Calculated properties

When YIn2Sn (space group I-4m2, tetragonal) is calculated with DFT (r2SCAN), the imaginary part of the dielectric constant due to interband transitions at 0.5 eV is 57, the imaginary part of the dielectric constant due to interband transitions at 0.75 eV is 34, the imaginary part of the dielectric constant due to interband transitions at 1 eV is 36, the imaginary part of the dielectric constant due to interband transitions at 1.25 eV is 37, the imaginary part of the dielectric constant due to interband transitions at 1.5 eV is 38 and the imaginary part of the dielectric constant due to interband transitions at 2 eV is 47.

We ran r2SCAN+U on Fr2AgCoF6 (space group Immm, orthorhombic) and found that its Néel temperature is 21 K, its mean-field ordering temperature is 29 K, its paramagnetic Curie temperature θ_p is -46 K, its bandwidth of the spin-wave dispersion is 4.8 meV, its maximum magnon propagation speed is 3.2 km s⁻¹ and its min. magnon speed is 1.7 km s⁻¹.

When C14H18BrNO4S (space group P21, monoclinic) is calculated with r2SCAN + spin-orbit coupling, the VB spin splitting is 14 meV, the coefficient α of the SOC-induced valence-band spin splitting is 0.10 eV Å and the conduction-band spin splitting is 0.00 meV.

When TlCu(SeO4)2 (space group R-3, rhombohedral) is calculated with r2SCAN shifted to the HSE06 gap, the ordinary refractive index at 589 nm is 2.34 and the refractive index for 589 nm light polarised parallel to the c-axis is 2.42.

When KThPt2Sb2 (space group P-3m1, trigonal) is calculated with r2SCAN+rVV10, the occupation n_3p per K atom is 6.0, the centroid of the occupied K 3p PDOS (E_F = 0) is -14.52 eV, the occupation n_6d per Th atom is 2.5, the centroid of the occupied Th 6d PDOS (E_F = 0) is -2.98 eV, the occupation n_5f per Th atom is 0.6 and the centroid of the occupied Th 5f PDOS (E_F = 0) is -1.92 eV.

When ordered Ba0.5Sr0.5Mg (space group Cm, monoclinic) is calculated with DFT (r2SCAN), the magnitude of e²qQ/h at the Sr site is 9.38 MHz and the highest zero-field quadrupole resonance frequency of the Sr nuclei is 1.49 MHz.

When CsLiBaP2O7 (space group P21/c, monoclinic) is calculated with r2SCAN shifted to the HSE06 gap, the energy at which direct absorption first reaches 1 per micrometre is 7.78 eV, the calculated absorption onset relative to the band gap is 1.07 eV, the energy at which direct absorption first reaches 10 per micrometre is 8.30 eV, the α_direct at λ = 589 nm is 0.00 per μm and the ideal solar cell efficiency for a 0.5 μm thick absorber with direct absorption only is 0.0 %.

When CuAsF6 (space group Fm-3m, cubic) is calculated with DFT (r2SCAN), the occupation n_3d per Cu atom is 9.6, the centroid of the occupied Cu 3d PDOS (E_F = 0) is -0.58 eV, the occupation n_4s per As atom is 0.8, the centroid of the occupied As 4s PDOS (E_F = 0) is -12.00 eV, the occupation n_4p per As atom is 0.9 and the centroid of the occupied As 4p PDOS (E_F = 0) is -9.41 eV.

When Tl2AsHS4 (space group P1) is calculated with r2SCAN+rVV10 shifted to the HSE06 gap, the calculated absorption onset relative to the band gap is 0.40 eV, the energy at which direct absorption first reaches 10 per micrometre is 3.06 eV, the α_direct at λ = 589 nm is 0.00 per μm and the ideal solar cell efficiency for a 0.5 μm thick absorber with direct absorption only is 6.7 %.

We ran DFT (r2SCAN) on YbAu (space group Pnma) and found that its 450 nm reflectance is 48 %, its 550 nm reflectance is 60 %, its 633 nm reflectance is 67 % and its 650 nm reflectance is 67 %.

When KTl2NpF8 (space group I-4m2) is calculated with r2SCAN+U, the abs(m_spin) on Np (SOC) is 1.73 Bohr magnetons and the total spin magnetization with SOC is 1.89 μB per formula unit.

When SrSn3Sb4 (space group Pnma) is calculated with r2SCAN+rVV10, the calculated energy band gap is 0.00 eV.